First-principles data

Crystal	Symmetry	Case	Theory	Remark	Result
Y2LuScO6	R3	ordered, space group R3, 50% unlike pairs	GGA-PBE	-	average volume per atom 14 Å^3/atom
Ca2MoCrO6	P4/mmm	-	r²SCAN	-	magnetic moment per atom 0.0 μB/atom
BiSbSeTe2	-	freestanding sheet	PBE+D3(BJ)	-	calculated band gap 0.7 eV
InGa2N3	Cmc21	-	HSE06@PBE	-	calculated min. direct gap 2.152 eV
Ag2AuSn	P3m1	-	GGA-PBEsol	-	average volume per atom 19 Å^3/atom
Co2FeMg	P4/mmm	-	GGA-PBEsol	-	calculated band gap 0.0 eV
W3GeSi5	Imm2	under +0.75% shear between [100] and [001]	GGA-PBE	-	energy relative to the unstrained structure 0.470 meV atom⁻¹; τ_shear 1.429 GPa
HfZrTi2O8	P2	-	MACE-MPA-0 (machine-learned potential)	-	average volume per atom 13 Å^3/atom
VTaGe4	Pmc21	-1% [001] uniaxial strain	SevenNet-0 (machine-learned potential)	-	average volume per atom 16 Å^3/atom
Nb2Ru3Ag	R-3m	-	MS2	-	calculated band gap 0.0 eV
CsGaOTe	Pmm2	-	GGA-PBE	-	near-Fermi-level density of states (DOS, window half-width ≈ 0.2 eV) 0.186 states/eV per atom; average electron speed at the Fermi level 9.083 10⁵ m/s
Ru3Ni5Ge2Si2	P3m1	-0.8% isotropic strain within the (0001) plane	GGA-PBEsol	-	calculated band gap 0.0 eV
Zn2GaAl3O8	Cm	-3% uniaxial strain along [001]	GGA-PBE	-	conduction-band effective mass 0.30 mₑ
Co3NiCu3Ag	P-6m2	-	GGA-PBEsol	-	magnetic moment per atom 0.7 μB/atom
ZnSn3O4	P4mm	at 3 GPa	MACE-MPA-0 (machine-learned potential)	-	average volume per atom 18 Å^3/atom
BiSbSe3	-	sheet	PBE+D3(BJ)	doubtful	valence band maximum below the vacuum level 5.6 eV